[DFT-r2SCAN] barium gallate (BaGa2O4) [I-4]: enthalpy of formation = -2.38 eV atom⁻¹